First-principles data

adsorbate-free Mo(110), C atom (bonded to 2 H and 2 C; C-C 1.52 to 1.53 Å) of intact adsorbed BuPO3H2, at a coverage of 0.65/nm²
functional: r2SCAN on r2SCAN+rVV10 geometries
Bader charge of C (ground state): 0.01 e
Bader charge of C (with the core hole, counting its charge): -1.09 e
adsorbate's gain of Bader electrons with the core hole (which overstates the charge transfer): 0.33

p(2×2) asymmetric-dimer phase of clean Si$_{0.5}$Ge$_{0.5}$(100), C atom (in CH3; bonded to 3 H, and to Si of the surface) of reacted AlMe2Cl (split into CH3AlCl (on Ge and Si) and CH3 (on Si)), at a coverage of 0.82/nm²
functional: r2SCAN on r2SCAN+rVV10 geometries
remark: one random arrangement of the alloy; other products may be lower
Bader charge of C (ground state): -0.75 e
Bader charge of C (with the core hole, counting its charge): -1.37 e
adsorbate's gain of Bader electrons with the core hole (which overstates the charge transfer): 0.24

hydroxylated (1$\bar{1}$02)-oriented α-Al$_2$O$_3$ slab with 4.1 singly coordinated and 4.1 bridging OH groups per nm², C atom (in C2H6Al; bonded to 3 H and Al) of reacted AlMe3 (split into C2H6Al (on Al and O) and CH3 (on Al)), at a coverage of 0.82/nm²
functional: r2SCAN on r2SCAN+rVV10 geometries
remark: other products may be lower
Bader charge of C (ground state): -0.67 e
Bader charge of C (with the core hole, counting its charge): -1.37 e
adsorbate's gain of Bader electrons with the core hole (which overstates the charge transfer): 0.14

hydroxylated monoclinic ZrO$_2$($\bar{1}$11) surface (4.5 bridging OH/nm²), C atom (bonded to 3 H and N; C-N 1.45 Å; one of 9 alike) of intact adsorbed Ta(NMe2)5, at a coverage of 0.75/nm²
functional: r2SCAN on r2SCAN+rVV10 geometries
remark: at best metastable, as a reacted form is lower; a bond of the surface opens
Bader charge of C (ground state): 0.35 e
Bader charge of C (with the core hole, counting its charge): -0.75 e
adsorbate's gain of Bader electrons with the core hole (which overstates the charge transfer): 0.08
range of the initial-state C 1s shifts over the like atoms (highest less lowest): 0.50 eV

HfO$_2$ (amorphous, 6.7 surface F per nm²), C atom (bonded to 2 H, C and Al; C-C 1.54 Å, C-Al 1.96 Å) of intact adsorbed AlEt3, at a coverage of 0.84/nm²
functional: r2SCAN on r2SCAN+rVV10 geometries
remark: one small patch, and a learned potential made the glass; the surface is metastable, as it has a lower form
Bader charge of C (ground state): -0.68 e
Bader charge of C (with the core hole, counting its charge): -1.32 e
adsorbate's gain of Bader electrons with the core hole (which overstates the charge transfer): 0.12

Ru(0001) with one hcp-bound O atom per four top-layer Ru atoms (2×2 periodicity), C atom (bonded to H and 2 C) of intact adsorbed Pt(MeCp)Me3, at a coverage of 0.99/nm²
functional: r2SCAN on r2SCAN+rVV10 geometries
remark: partly dissociated, with a bond stretched by over 18%
Bader charge of C (ground state): 0.04 e
adsorbate's gain of Bader electrons with the core hole (which overstates the charge transfer): 0.84

4H-SiC, Al-on-Si substitution adjacent to a F-on-C substitution (Al$_{Si}$–F$_{C}$), 4H polytype, charge +2, on the C site with 4 Si at 1.89 Å and the Si site with 4 C at 1.89 to 1.90 Å, atom: C with 3 Si at 1.85 to 1.88 Å and 1 Al at 1.93 Å, 1.9 Å from the defect
functional: r2SCAN
Bader charge of C (ground state): -2.78 e
change in the Bader charge of C (from the perfect crystal): -0.05 e

bare Ir(111), C atom (bonded to 3 H and C; one of 4 alike) of intact adsorbed SiH2(NEt2)2, coverage 0.63 per nm²
functional: r2SCAN on r2SCAN+rVV10 geometries
remark: at best metastable, as a reacted form is lower
Bader charge of C (ground state): -0.03 e
Bader charge of C (with the core hole, counting its charge): -1.12 e
adsorbate's gain of Bader electrons with the core hole (which overstates the charge transfer): 0.39
range of the initial-state C 1s shifts over the like atoms (highest less lowest): 0.25 eV

pristine β-Ga$_2$O$_3$(010), C atom (bonded to O and Mo, and to O of the surface) of intact adsorbed Mo(CO)6, at a coverage of 0.73/nm²
functional: r2SCAN on r2SCAN+rVV10 geometries
remark: the surface is metastable, as it has a lower form
Bader charge of C (ground state): 1.23 e

α-cristobalite SiO2(101) with 4.9 single silanols per nm², C atom (in CH4Al; bonded to 3 H and Al) of the adsorbed product of the step O-AlMe(OiPr)* → O-AlHMe* + Me2C=O (earlier: AlMe2(OiPr) monomer binds at O-H and loses Me as CH4), coverage 0.61 per nm²
functional: r2SCAN on r2SCAN+rVV10 geometries
remark: the product may have lower forms
Bader charge of C (ground state): -0.71 e
Bader charge of C (with the core hole, counting its charge): -1.37 e
adsorbate's gain of Bader electrons with the core hole (which overstates the charge transfer): 0.10

clean (001) face of TiSi$_2$ in the C54 structure, C atom (bonded to H, 2 C and Hf, and to Ti of the surface) of intact adsorbed HfCp(NMe2)3, at a coverage of 0.64/nm²
functional: r2SCAN on r2SCAN+rVV10 geometries
remark: the thin slab distorts; the surface is metastable, as it has a lower form; partly dissociated, with a bond stretched by over 18%; at best metastable, as a reacted form is lower
Bader charge of C (ground state): -0.37 e
Bader charge of C (with the core hole, counting its charge): -1.24 e
adsorbate's gain of Bader electrons with the core hole (which overstates the charge transfer): 0.81

0.5 ML O(3-fold hollow)/W(110)-(2×1), C atom (in C2H6Al; bonded to 3 H and Al; one of 2 alike) of the adsorbed product of the step AlMe3 → AlMe2* + Me*, at a coverage of 0.88/nm²
functional: r2SCAN on r2SCAN+rVV10 geometries
remark: the product may have lower forms
Bader charge of C (ground state): -0.74 e
Bader charge of C (with the core hole, counting its charge): -1.37 e
adsorbate's gain of Bader electrons with the core hole (which overstates the charge transfer): 0.19
range of the initial-state C 1s shifts over the like atoms (highest less lowest): 0.15 eV